DFT results

When TiVGaC (space group P-6m2, No. 187) is calculated with DFT (PBEsol), the ρ(300 K) for 8 nm × 8 nm wire is 49.3 μΩ cm.
We ran DFT (PBEsol) on B2 IrAl and found that its ρ(300 K) for 8 nm × 8 nm wire is 38.0 μΩ cm.
We ran DFT (PBEsol) on WC-type MoP and found that its ρ(300 K) for 8 nm × 8 nm wire is 16.4 μΩ cm.
When SrRhHgH (space group P-6m2, No. 187) is calculated with DFT (PBEsol), the ρ(300 K) for 8 nm × 8 nm wire is 14.6 μΩ cm.
When Pt5InP (space group P4/mmm) is calculated with DFT (PBEsol), the ρ(300 K) for 8 nm × 8 nm wire is 32.7 μΩ cm.
When BaCo2Al9 (space group P6/mmm, No. 191) is calculated with DFT (PBEsol), the ρ(300 K) for 8 nm × 8 nm wire is 26.6 μΩ cm.
We ran DFT (PBEsol) on Ti2SnC (space group R3m) and found that its ρ(300 K) for 8 nm × 8 nm wire is 19.0 μΩ cm.
We ran DFT (PBEsol) on Sc3SnB (space group Pm-3m) and found that its ρ(300 K) for 8 nm × 8 nm wire is 115.4 μΩ cm.
When CoSi (space group P-62m, No. 189) is calculated with DFT (PBEsol), the ρ(300 K) for 8 nm × 8 nm wire is 3.7 μΩ cm.
When YCd2 (space group P6/mmm) is calculated with DFT (PBEsol), the ρ(300 K) for 8 nm × 8 nm wire is 25.7 μΩ cm.
When Li3Pd2Pt (space group P-3m1, No. 164) is calculated with DFT (PBEsol), the ρ(300 K) for 8 nm × 8 nm wire is 8.0 μΩ cm.
We ran DFT (PBEsol) on BaPtP (space group P-6m2, No. 187) and found that its ρ(300 K) for 8 nm × 8 nm wire is 41.4 μΩ cm.
When Pd3Be (space group P4/mmm, No. 123) is calculated with DFT (PBEsol), the ρ(300 K) for 8 nm × 8 nm wire is 7.8 μΩ cm.
We ran DFT (PBEsol) on PaO2 (space group Fm-3m, No. 225) and found that its ρ(300 K) for 8 nm × 8 nm wire is 55.7 μΩ cm.
When MgNi3Be2 (space group P4/mmm, No. 123) is calculated with DFT (PBEsol), the ρ(300 K) for 8 nm × 8 nm wire is 14.9 μΩ cm.
When ZrNi2Si2 (space group I4/mmm, No. 139) is calculated with DFT (PBEsol), the ρ(300 K) for 8 nm × 8 nm wire is 16.6 μΩ cm.
When Li2CuAl (space group F-43m) is calculated with DFT (PBEsol), the ρ(300 K) for 8 nm × 8 nm wire is 15.7 μΩ cm.
When LiAu2Al2 (space group P-3m1, No. 164) is calculated with DFT (PBEsol), the ρ(300 K) for 8 nm × 8 nm wire is 19.7 μΩ cm.
We ran DFT (PBEsol) on ThRu2Si2 (space group I4/mmm, No. 139) and found that its ρ(300 K) for 8 nm × 8 nm wire is 19.5 μΩ cm.
We ran DFT (PBEsol) on KPdH2 (space group P4/mmm, No. 123) and found that its ρ(300 K) for 8 nm × 8 nm wire is 5.9 μΩ cm.
When Li2AuZn (space group F-43m, No. 216) is calculated with DFT (PBEsol), the ρ(300 K) for 8 nm × 8 nm wire is 20.8 μΩ cm.
We ran DFT (PBEsol) on MgB (space group P63/mmc, No. 194) and found that its ρ(300 K) for 8 nm × 8 nm wire is 19.1 μΩ cm.
We ran DFT (PBEsol) on anti-CdI2-type Ti2O and found that its ρ(300 K) for 8 nm × 8 nm wire is 25.0 μΩ cm.
We ran DFT (PBEsol) on TaTc (space group Pm-3m, No. 221) and found that its ρ(300 K) for 8 nm × 8 nm wire is 19.1 μΩ cm.